Calculated properties

Compound; Symmetry; Case; Functional; Result; experiment
TaC2O4; Cm; -; r2SCAN+rVV10; "lowest optical vibration 33 cm⁻¹; highest vibration at Γ, with the longitudinal shift 1844 cm⁻¹; total width of the hyperbolic ranges 694 cm⁻¹; lowest polar vibration 33 cm⁻¹"; -
Ca2MnCdSb2F2; P-4m2; -; DFT (r2SCAN); "holes' distance to the next band at their edge 0.30 eV; electrons' least distance to the next band, among the states near their edge 0.02 eV; holes' least distance to the next band, among the states near their edge 0.20 eV"; -
S3O8; P1; -; r2SCAN+rVV10; "density 2.20 g/cm³; cohesive energy 4.01 eV/atom"; -
LaCu4PO; Cmcm; -; DFT (PBEsol); net moment 0.00 μB/atom; -
HfGe; Cmcm; -; phonons alone in r2SCAN, at 300 K; mean free path of electrons at 300 K in r2SCAN 8.8 nm; -
KGaSnO4; C2/m; temperature: 300; Boltzmann equation in r2SCAN; "mean lattice thermal conductivity at 300 K by the Boltzmann equation in r2SCAN 5.45 W/(m K); lattice thermal conductivity in r2SCAN at 300 K in the worst direction 2.20 W/(m K); ratio of the lattice thermal conductivity in r2SCAN at 300 K in the best direction to that in the worst 3.3; mean width of the phonons, as a share of their frequency, in r2SCAN at 300 K 2.4 %; share of the lattice thermal conductivity that is tunnelling between modes at 300 K by the Boltzmann equation in r2SCAN 7 %"; -
stannic sulfide; R-3m; temperature: 600, doping: 20; DFT (r2SCAN); "conductivity mass with 10²⁰ electrons per cm³ at 600 K 0.44 mₑ; complexity factor with 10²⁰ electrons per cm³ at 600 K 3.3; peak power factor with electrons at 600 K for 10 fs along the best axis 30.9 μW/(cm K²); conductivity mass with 10²⁰ holes per cm³ at 600 K 1.06 mₑ; complexity factor with 10²⁰ holes per cm³ at 600 K 10.2; peak power factor with holes at 600 K for 10 fs along the best axis 166.3 μW/(cm K²)"; -
BaTa2O2Cl8; P4nc; no spin; r2SCAN+rVV10; "density 3.93 g/cm³; cohesive energy 4.97 eV/atom"; -
ordered PdGe0.5Si0.5Se; Pc; -; r2SCAN+rVV10; volume 18.1 Å³/atom; -
Cs2TaVN4; I-4; -; DFT (LDA); energy of formation -1.08 eV/atom; -
Sn2TeBr2; R-3m; -; HSE06+D3; energy of formation -0.56 eV/atom; -
TbRhSi3; I4mm; -; DFT (r2SCAN); energy of formation -0.81 eV/atom; -
ScPd3H4; Pm-3m; -; DFT (r2SCAN); energy of formation -0.32 eV/atom; -
AuCd3; Pm-3m; -; DFT (r2SCAN); "density 11.24 g/cm³; energy above competing phases 62 meV/atom; cohesive energy 1.76 eV/atom; states at Fermi level 0.29 per eV per atom"; AuCd3 (Cu3P type, P63cm): density 10.88 g/cm³ (X-ray density, X-ray diffraction)
Na2TiO3; C2/m; -; hybrid DFT (HSE06); theoretical band gap 4.73 eV; -
silver aluminum ditelluride; P-4m2; temperature: 300, carriers: holes, doping: 19; r2SCAN's bands with HSE06's correction to the gap (with spin-orbit coupling); theoretical band gap with spin-orbit coupling 1.29 eV; AgAlTe2 (chalcopyrite, I-42d): band gap 2.27 eV (direct)